Computed values

Compound; Space group; System; Method; Remark; Result
single Rh impurity atom in amorphous BN with sp² bonding; -; mean over cells' lowest sites; HSE06 on r2SCAN geometries; "not checked against measurements; the glass is a bond-switching model; the guest binds to a flaw of the glass in some cells"; "ε(+2/+1) − Ev 0.17 eV; ε(+1/0) − Ev 1.34 eV; ε(0/-1) − Ev 2.26 eV"
wurtzite GaN; P63mc; P on N's site next to Sc on Ga's site, net spin 1 μB at charge +1 and 0 μB at charge 0; HSE06 hybrid DFT; the pair isn't bound at some charges; "ε(+1/0) − Ev 0.28 eV; Ec − ε(+1/0) 2.94 eV"
MgZnO2; Pmc21; Bi on Mg's site, an ordered alloy; HSE06 + a hydrogenic model with r2SCAN's band mass; "spin-orbit coupling matters here, and is left out; the host's gap may be too narrow"; "ε(+1/0) − Ev 3.78 eV; Ec − ε(+1/0) 0.08 eV"
MgAl2O4 spinel; Fd-3m; Hf on Mg's site; r2SCAN with HSE06 band edges; "spin-orbit coupling matters here, and is left out; less sure for a partly filled d or f shell; the host's gap may be too narrow"; "ε(+1/-1) − Ev 6.79 eV; Ec − ε(+1/-1) 0.39 eV"
Mg_S defect in a free-standing 2H-WS2 monolayer; -; -; r2SCAN+rVV10; such values missed their lab check; "ε(+2/+1) − Ev -0.56 eV; Ec − ε(+2/+1) 2.54 eV; vacuum-referenced (+2/+1) charge transition level -6.52 eV; ε(+1/0) − Ev 0.54 eV; Ec − ε(+1/0) 1.43 eV; vacuum-referenced (+1/0) charge transition level -5.41 eV"
cubic ordered AlSb0.125As0.875; F-43m; Cd_Al, an ordered alloy, on the 16e site with 3 As + 1 Sb neighbours at a mean 2.49 Å; DD-RSH-CAM; this method missed its lab check; "ε(0/-1) − Ev 0.83 eV; Ec − ε(0/-1) 0.95 eV"
baddeleyite-type HfO2; -; Lu_Hf–V_O complex, on the O site with 3 Hf neighbours at a mean 2.08 Å, net spin 0 μB at charge +1 and 1 μB at charge 0, in a metastable form at charge 0; DD-r2SCAN; -; "ε(+1/0) − Ev 4.38 eV; Ec − ε(+1/0) 2.20 eV"
beta-Ga2O3; C2/m; Fe_Ga–H_i complex, on the Ga site with 6 O neighbours at a mean 2.00 Å, net spin 5 μB at charge +1 and 4 μB at charge 0, in a metastable form at charge +1; DD-r2SCAN; -; "ε(+1/0) − Ev 3.86 eV; Ec − ε(+1/0) 1.68 eV"
freestanding monolayer h-BN with Nb substituted at the N site; -; -; r2SCAN+rVV10; such values missed their lab check; "ε(+2/+1) − Ev -1.68 eV; vacuum-referenced (+2/+1) charge transition level -7.72 eV"
wurtzite ZnO; P63mc; Ag on Zn's site next to interstitial H, in its lowest form at each charge; r2SCAN meta-GGA; "one charge would lose its carrier to a band; not checked against measurements"; "ε(+1/0) − Ev -0.03 eV; shift per unit pressure of the (+1/0) defect level measured from the valence band edge, ET − EV -6 meV/GPa; pressure dependence of the (+1/0) level depth below EC, d(EC − ET)/dP 16 meV/GPa"
B-Ta2O5; -; Sn_Ta; r2SCAN with HSE06 band edges; "the carriers may be the host's own; a charge may not be stable; the host's gap is unsure; the carriers probably lie mostly on the host's atoms; set by a bond between the host's own atoms, which hardly bind the guest; this method missed its lab check"; "ε(+1/0) − Ev 0.29 eV; Ec − ε(+1/0) 4.45 eV"
self-trapped holes (a peroxide at charge +2) in amorphous InGaZnO4 (cooled at 3 K/ps); -; on atoms within a few Å of an O site at the top of the valence band, originally bonded to Ga at 1.86 Å, Zn at 2.01 Å, Ga at 2.08 Å, Zn at 2.16 Å; r2SCAN meta-GGA; "a learned potential made the glass; not checked against measurements, and a related check on crystals missed; one site in one model"; ε(+2/0) − Ev 0.06 eV
tetragonal ordered Ge0.25Si0.75; P-4m2; Nb_Si, an ordered alloy, on the 2g site with 2 Si + 2 Ge neighbours at a mean 2.38 Å; DD-RSH-CAM; "less sure for a partly filled d or f shell; a charge may not be stable; this method missed its lab check"; "ε(+1/0) − Ev 0.47 eV; Ec − ε(+1/0) 0.39 eV; ε(0/-1) − Ev 0.50 eV"
rhombohedral AlLaO3; R-3c; As_i; G0W0 from r2SCAN + r2SCAN relaxation energies; "a lower state may be missing; the guest may have taken a host atom's site; r2SCAN misplaces the host's 4f levels; an unsure finite-size correction; the host's gap may be too narrow; not converged with the cell's size; not checked against measurements"; ε(+5/+3) − Ev 1.69 eV
an adatom of H on free-standing monolayer ZrNCl (β); -; -; r2SCAN+rVV10; "depends on the cell's size; a carrier spreads over the cell; the same atoms are lower as another defect; such values missed their lab check"; "ε(+1/0) − Ev 1.85 eV; Ec − ε(+1/0) 0.34 eV; vacuum-referenced (+1/0) charge transition level -5.09 eV; ε(0/-1) − Ev 2.58 eV; Ec − ε(0/-1) -0.39 eV; vacuum-referenced (0/-1) charge transition level -4.36 eV"
an extra Rh atom in amorphous silicon oxycarbide with 9% C and no H; -; mean over cells' lowest sites; PBEsol on r2SCAN geometries; "not checked against measurements; the glass is a bond-switching model"; ε(0/-1) − Ev 2.54 eV
w-AlN; -; S_N–Zr_Al complex, in its lowest form at each charge; HSE06 hybrid DFT; not checked against measurements; "ε(+1/0) − Ev 4.35 eV; shift per unit pressure of the (+1/0) defect level measured from the valence band edge, ET − EV 5 meV/GPa; pressure dependence of the (+1/0) level depth below EC, d(EC − ET)/dP 39 meV/GPa"
InAl7N8; Cm; P on Al's site, an ordered alloy, on the 2a site with 4 N neighbours at a mean 1.91 Å; HSE06 hybrid DFT; "a charge may not be stable; the host's gap may be too narrow"; "ε(0/-2) − Ev 4.28 eV; Ec − ε(0/-2) 0.26 eV"
cubic AlAs; -; vanadium dopant on an aluminum site, net spin 2 μB at charge 0 and 3 μB at charge -1; HISS; this method missed its lab check; "ε(0/-1) − Ev 1.63 eV; Ec − ε(0/-1) 0.75 eV"
galena (PbS); -; Ta_Pb; HSE06 + a hydrogenic model with r2SCAN's band mass; "spin-orbit coupling matters here, and is left out; less sure for a partly filled d or f shell; this method missed its lab check"; "ε(+3/+2) − Ev 0.80 eV; Ec − ε(+3/+2) 0.00 eV; ε(+2/+1) − Ev 0.80 eV; Ec − ε(+2/+1) 0.00 eV; ε(+1/0) − Ev 0.80 eV; Ec − ε(+1/0) 0.00 eV"
argutite (GeO2); -; Cr_Ge, in its lowest form at each charge; r2SCAN meta-GGA; "one charge would lose its carrier to a band; not checked against measurements"; "ε(+1/0) − Ev -0.01 eV; shift per unit pressure of the (+1/0) defect level measured from the valence band edge, ET − EV 2 meV/GPa; pressure dependence of the (+1/0) level depth below EC, d(EC − ET)/dP 49 meV/GPa"
rhombohedral ordered PbZr0.5Ti0.5O3; R3m; Ag_i; r2SCAN with HSE06 band edges; "a lower state may be missing; less sure for a partly filled d or f shell; the host's gap is unsure"; "ε(+1/-1) − Ev 3.36 eV; Ec − ε(+1/-1) 0.52 eV"
C; Fd-3m; B on C's site next to Be on C's site, in its lowest form at each charge; HSE06 hybrid DFT; -; "ε(0/-1) − Ev 0.69 eV; shift per unit pressure of the (0/-1) defect level measured from the valence band edge, ET − EV -2 meV/GPa; pressure dependence of the (0/-1) level depth below EC, d(EC − ET)/dP 7 meV/GPa"
monoclinic ZrO2; P21/c; Sc on Zr's site; DD-RSH-CAM; "less sure for a partly filled d or f shell; this method missed its lab check"; "ε(+1/-1) − Ev 1.71 eV; Ec − ε(+1/-1) 4.62 eV"
rutile SnO2; P42/mnm; Al_Sn–Sb_Sn complex, in its lowest form at each charge; HSE06 hybrid DFT; "its two charges lie on unlike sites or axes; not checked against measurements"; "ε(+1/0) − Ev 0.43 eV; shift per unit pressure of the (+1/0) defect level measured from the valence band edge, ET − EV -6 meV/GPa; pressure dependence of the (+1/0) level depth below EC, d(EC − ET)/dP 61 meV/GPa"
alpha-Al2O3; R-3c; Ga on Al's site next to La on Al's site, in its lowest form at each charge; HSE06 hybrid DFT; "its two charges lie on unlike sites or axes; not checked against measurements"; "ε(+1/0) − Ev 0.84 eV; shift per unit pressure of the (+1/0) defect level measured from the valence band edge, ET − EV -3 meV/GPa; pressure dependence of the (+1/0) level depth below EC, d(EC − ET)/dP 55 meV/GPa"
tetragonal HfSiO4; I41/amd; Cu_i; G0W0 from r2SCAN + r2SCAN relaxation energies; "a lower state may be missing; less sure for a partly filled d or f shell; a charge may not be stable; the carriers may be the host's own; an unsure finite-size correction; the host's gap may be too narrow; a doubtful quasiparticle; not converged with the cell's size; not checked against measurements"; ε(+3/+2) − Ev 0.26 eV
ordered Hf0.5Zr0.5O2; Pc; La_Hf–Mg_Hf complex, an ordered alloy, in its lowest form at each charge; r2SCAN meta-GGA; "the pair may not be bound; its two charges lie on unlike sites or axes; not checked against measurements"; "ε(-1/-3) − Ev 0.89 eV; shift per unit pressure of the (-1/-3) defect level measured from the valence band edge, ET − EV 12 meV/GPa; pressure dependence of the (-1/-3) level depth below EC, d(EC − ET)/dP 1 meV/GPa"
titanium interstitial in methylated silica glass (SiCOH) with two methyls per three silicon atoms; -; mean over cells' lowest sites; PBEsol on r2SCAN geometries; "not checked against measurements; the glass is a bond-switching model; this method may prefer other sites"; ε(+1/0) − Ev 3.67 eV
cubic ordered Mg0.75Cd0.25Te; P-43m; Co_Mg, an ordered alloy; HSE06 hybrid DFT; "spin-orbit coupling matters here, and is left out; less sure for a partly filled d or f shell; the host's gap may be too narrow; this method missed its lab check"; "ε(0/-1) − Ev 2.28 eV; Ec − ε(0/-1) 0.47 eV"
tetragonal ordered In0.5Al0.5P; P-4m2; Si_i; G0W0 from r2SCAN + r2SCAN relaxation energies; "a lower state may be missing; not converged with the cell's size; not checked against measurements"; ε(+2/0) − Ev 1.23 eV
diamond cubic Si; Fd-3m; Au on Si's site next to Bi on Si's site, in its lowest form at each charge; r2SCAN meta-GGA; the spin is unsure; "ε(0/-1) − Ev 0.53 eV; shift per unit pressure of the (0/-1) defect level measured from the valence band edge, ET − EV 2 meV/GPa; pressure dependence of the (0/-1) level depth below EC, d(EC − ET)/dP -20 meV/GPa"